Q: What does DFT (PBEsol) give for Y2PaCo2 [C2/c]?
A: The energy of formation is -0.34 eV per atom.

Q: What does DFT (r2SCAN) give for SnHgCu$_{4}$ [F$\bar{4}$3m, #216]?
A: The energy of formation is 0.11 eV per atom.

Task: estimate the r2SCAN+rVV10 result for Ba7Pt2Bi2 [Imm2].
Answer: energy of formation -0.76 eV per atom

Q: What does r2SCAN+rVV10 give for Ga$_{2}$MgSi$_{2}$As$_{4}$ [C2/m, #12]?
A: The energy of formation is -0.29 eV per atom.

Q: What does DFT (r2SCAN) give for HfTi3TaN5 [Cm]?
A: The energy of formation is -1.75 eV per atom.

Q: What does DFT (r2SCAN) give for Sc$_{2}$TeS [P6$_{3}$/mmc, #194]?
A: The energy of formation is -1.76 eV per atom.

Task: estimate the r2SCAN+rVV10 result for As$_{2}$Se$_{2}$S [P2$_{1}$/c, #14].
Answer: energy of formation -0.14 eV per atom

Q: What does DFT (r2SCAN) give for Ni7Be4Zn2Si [P4/mmm]?
A: The energy of formation is -0.41 eV per atom.

Q: What does r2SCANh give for MgS$_{2}$ [Pa$\bar{3}$, #205]?
A: The energy of formation is -1.14 eV per atom.

Q: What does DFT (r2SCAN) give for IrOsTa$_{2}$Si$_{2}$ [Pmc2$_{1}$, #26]?
A: The energy of formation is -0.74 eV per atom.

Task: estimate the DFT (r2SCAN) result for Ca$_{2}$Ge$_{3}$O$_{8}$ [R$\bar{3}$m, #166].
Answer: energy of formation -2.31 eV per atom

Task: estimate the DFT (r2SCAN) result for TlGe$_{2}$PTe$_{4}$ [R3m, #160].
Answer: energy of formation 0.00 eV per atom

Task: estimate the HSE06+D3 result for Ti$_{2}$PTe$_{2}$ [R$\bar{3}$m, #166].
Answer: energy of formation -1.07 eV per atom

Task: estimate the DFT (r2SCAN) result for Pa3Rh3Sb4 [R3m].
Answer: energy of formation -0.67 eV per atom

Task: estimate the r2SCAN+U result for CuAu2O4 [P21/c].
Answer: energy of formation -0.41 eV per atom

Task: estimate the hybrid DFT (HSE06) result for CuLuPbSe$_{2}$S [Pnma, #62].
Answer: energy of formation -1.16 eV per atom

Task: estimate the DFT (r2SCAN) result for Pd$_{3}$B$_{2}$ [R$\bar{3}$c, #167].
Answer: energy of formation -0.15 eV per atom

Q: What does DFT (r2SCAN) give for Os$_{2}$TaSc [Fm$\bar{3}$m, #225]?
A: The energy of formation is -0.61 eV per atom.

Task: estimate the rev-vdW-DF2 result for Hf2Te3 [P63/mmc].
Answer: energy of formation -0.68 eV per atom

Q: What does PBE0 give for LuBO3 [P-62c]?
A: The energy of formation is -3.16 eV per atom.

Task: estimate the r2SCAN+rVV10 result for Al$_{2}$PbP$_{2}$Te$_{2}$S$_{8}$ [P1, #1].
Answer: energy of formation -0.54 eV per atom

Task: estimate the DFT (r2SCAN) result for Ta2B [Fddd].
Answer: energy of formation -0.58 eV per atom

Q: What does DFT (r2SCAN) give for Al$_{2}$CaSi$_{2}$As$_{2}$ [R$\bar{3}$m, #166]?
A: The energy of formation is -0.60 eV per atom.

Q: What does DFT (r2SCAN) give for Ag3PbGe2Si2P6 [Fmm2]?
A: The energy of formation is -0.12 eV per atom.